DFT results

NiSi2 in Fm-3m, Li on Si's site, rich limits set by the pure elements or spontaneous vacancies, ignoring other compounds by r2SCAN meta-GGA (remark: not checked against measurements; may not be converged with the cell's size) → solution energy of Li under Ni-rich conditions, relative to bulk Li -1.39 eV, solution energy of Li under Si-rich conditions, relative to bulk Li -1.22 eV
VN in P$\bar{6}$m2, Mo incorporated on the vanadium sublattice by RPBE on r²SCAN geometries (remark: not checked against measurements) → heat of solution of molybdenum (references: bulk Mo and bulk V) 1.14 eV
Pd$_2$Si in P$\bar{6}$2m, C interstitial defect, C incorporated from CH$_4$ with loss of H$_2$, at its preferred site coordinated to 2 Si and 3 Pd by RPBE on rescaled r²SCAN geometries (remark: not checked against measurements) → solution energy without ZPE correction 3.85 eV, solution energy with zero-point vibrational energy (ZPVE) evaluated at the r2SCAN level 3.29 eV
ZrN in Fm$\bar{3}$m, Br interstitial defect, most stable site: Br substituting for N with the N atom pushed out, Br with 4 N and 6 Zr neighbours, N atoms relaxed off their lattice sites, HBr as Br source, H$_2$ released by RPBE on rescaled r²SCAN geometries (remark: not checked against measurements; the small cell strains the interstitial, raising its energy) → solution energy without ZPE correction 9.45 eV, solution energy with zero-point vibrational energy (ZPVE) evaluated at the r2SCAN level 9.48 eV
Ti$_3$SiC$_2$ in P6$_3$/mmc, K incorporated on the Si sublattice by optB86b-vdW on r²SCAN geometries (remark: not checked against measurements) → heat of solution of potassium (references: bulk K and bulk Si) 4.45 eV
Ti$_2$AlN in P6$_3$/mmc, K incorporated on the Ti sublattice by optB86b-vdW on r²SCAN geometries (remark: not checked against measurements) → heat of solution of potassium (references: bulk K and bulk Ti) 5.73 eV
Ir_i in amorphous ZrSiO$_4$, defect charge -1, E$_F$ at mid-gap, mean over cells (lowest-energy site in each) by PBEsol on r²SCAN geometries (remark: not checked against measurements; a learned potential made the glass) → solution energy relative to bulk Ir 4.41 eV, formation energy with μ_Ir set to the energy of an isolated Ir atom -3.96 eV
Ni$_3$Si in Pm$\bar{3}$m, S at a vacancy trap on the Si sublattice, sulfur absorbed from gaseous S$_2$ at a site bordered by 12 Ni, counting the cost of creating the vacancy by moving one Si to its elemental phase by r2SCAN meta-GGA (remark: not checked against measurements) → solution energy without ZPE correction 1.86 eV, heat of solution with zero-point correction 1.86 eV
HfN in Fm$\bar{3}$m, Bi incorporated on the N sublattice, chemical potentials bounded by the elemental phases or spontaneous vacancy formation, competing compounds not considered by r2SCAN meta-GGA (remark: not checked against measurements) → solution energy of Bi under Hf-rich conditions, relative to bulk Bi 9.14 eV, solution energy of Bi under N-rich conditions, relative to bulk Bi 10.02 eV
W in Im-3m, interstitial Ar, most stable site, Ar next to 4 W, Ar taken from Ar gas by r²SCAN+rVV10 on rescaled r²SCAN geometries (remark: not checked against measurements; the small cell strains the interstitial, raising its energy) → solution energy without ZPE correction 15.33 eV, solution energy with zero-point vibrational energy (ZPVE) evaluated at the r2SCAN level 15.41 eV
TiSi$_2$ in Cmcm, Fe incorporated on the Si sublattice, most stable of the symmetry-inequivalent sites by PBEsol on r²SCAN geometries (remark: not checked against measurements) → heat of solution of iron (references: bulk Fe and bulk Si) 0.81 eV
Mo$_3$Si in Pm$\bar{3}$n, vanadium incorporated on the Mo sublattice, chemical potentials bounded by the elemental phases or spontaneous vacancy formation, competing compounds not considered by r2SCAN meta-GGA (remark: not checked against measurements) → solution energy of V under Mo-rich conditions, relative to bulk V -0.58 eV, solution energy of V under Si-rich conditions, relative to bulk V -1.02 eV
NbAl3 in I4/mmm, Pd on Nb's site, rich limits set by the pure elements or spontaneous vacancies, ignoring other compounds by RPBE on r²SCAN geometries (remark: not checked against measurements) → solution energy of Pd under Nb-rich conditions, relative to bulk Pd 0.51 eV, solution energy of Pd under Al-rich conditions, relative to bulk Pd -1.16 eV
Ti$_5$Si$_3$ in P6$_3$/mcm, La incorporated on the Si sublattice by r2SCAN meta-GGA (remark: not checked against measurements) → heat of solution of lanthanum (references: bulk La and bulk Si) 5.61 eV
Nb$_2$N in P$\bar{3}$1m, Cr incorporated on the Nb sublattice by optB86b-vdW on r²SCAN geometries (remark: not checked against measurements) → heat of solution of chromium (references: bulk Cr and bulk Nb) 1.51 eV